Calculated properties

SevenNet-l3i5 (machine-learned potential) run on A15 Ti3Ir [Pm-3n], +3.6% biaxial strain in the (001) plane finished: total energy per atom referenced to zero strain = 19.34 meV atom⁻¹, average in-plane stress (tensile positive) = 5.586 GPa
DFT (PBEsol) run on Sc3InN4 [P4/mmm], +0.5% uniaxial strain along [001] finished: calculated Eg^dir = 0.254 eV
r2SCAN meta-GGA run on AuNi₂ [I4/mmm, tetragonal] finished: net magnetic moment μ = 0.46 μB/atom
HSE06 hybrid DFT run on Al₂Pt₂AgLa [Cccm, orthorhombic] (remark: doubtful: the cell and its end members may not have kept one structure) finished: LaAg₃Al₂–LaPt₃Al₂ mixing energy (P6/mmm endmembers as reference) = 27.74 meV atom⁻¹
r2SCAN meta-GGA run on Zr3MoSi2 [Cmmm] (remark: without LO-TO splitting) finished: highest optical phonon frequency at Γ = 340 cm-1
DFT (PBEsol) run on BaLaSn2O6 [Fm-3m] (remark: without LO-TO splitting) finished: highest optical phonon frequency at Γ = 577 cm-1
r2SCAN meta-GGA run on InZnLiSe₃ [P1, triclinic] finished: largest normal-mode wavenumber at the simulation cell's Brillouin-zone center = 380.5 cm-1
PET-OMAD-S (machine-learned potential) run on Zr₃HfO [Pm3̄m, cubic] finished: polycrystalline longitudinal sound velocity = 4.670 km s⁻¹, transverse elastic wave velocity in the polycrystal = 2.351 km s⁻¹, θD from the mean sound velocity = 299.3 K
HSE06 hybrid DFT run on AlAg₂Ti [Fm3̄m, cubic] finished: average DOS within approximately ±0.2 eV of the Fermi level = 0.410 states/eV per atom, mean magnitude of the group velocity on the Fermi surface = 5.385 10⁵ m/s
HSE06 hybrid DFT run on Ag₂BaGe₂ [I4/mmm, tetragonal] finished: average DOS within approximately ±0.2 eV of the Fermi level = 0.321 states/eV per atom
r²SCAN+D3(BJ)-ATM run on VLu₂AsO₈ [I4̄m2, tetragonal] finished: ε∞ (isotropic average) = 3.786, long-wavelength refractive index n∞ averaged over polarisation directions = 1.946, birefringence (ne − no) = 0.156
rVV10 run on Bi₂Se₅ [C2/m, monoclinic] finished: mean distance between the Se site and its first-shell neighbors = 2.976 Å
RS-DDH run on NbLaCa₂O₆ [R3, rhombohedral], 4 GPa finished: calculated Eg^dir = 6.132 eV
HISS run on Cu₂Ir [P3̄m1, trigonal] (remark: without LO-TO splitting) finished: highest optical phonon frequency at Γ = 240 cm-1
optPBE-vdW run on CuLaN [P4/nmm, tetragonal] (remark: without LO-TO splitting) finished: highest optical phonon frequency at Γ = 422 cm-1
HSE06 hybrid DFT run on RhPtMo₂ [I4/mmm, tetragonal] finished: cell volume per atom = 14.6 Å3/atom
r²SCAN+SOC run on Ag₄Au₃ [Immm, orthorhombic], +3.6% uniaxial deformation along [010] finished: cell volume per atom = 17.4 Å3/atom
TPSSh run on Ga₂SiTe [I4̄2d, tetragonal], uniaxial [001] strain of +2%, laterally clamped finished: calculated band gap = 1.32 eV
HSE06 hybrid DFT run on Hg₄Na₄TeSe₃ [Cm, monoclinic] finished: calculated band gap = 2.01 eV
r2SCAN meta-GGA run on K3In2GaO6 [C2/m] finished: cell volume per atom = 13.7 Å3/atom
PET-MAD-S 1.6 (machine-learned potential) run on ScRh2CuB [P4/mmm] finished: largest normal-mode wavenumber at the simulation cell's Brillouin-zone center = 700.9 cm-1
MS-PBEl run on Ga₄Ca₂Sr [Immm, orthorhombic], +3.6% biaxial strain parallel to (001) finished: average DOS within approximately ±0.2 eV of the Fermi level = 0.573 states/eV per atom, total energy per atom referenced to zero strain = 18.43 meV atom⁻¹, average in-plane stress (tensile positive) = 2.657 GPa
r2SCAN meta-GGA run on Sr2HgO2Cl2 [C2/m] (remark: without LO-TO splitting) finished: highest optical phonon frequency at Γ = 611 cm-1
r2SCAN meta-GGA run on MoWZrTa [P4mm, tetragonal] finished: formation energy from the elements = 0.04 eV per atom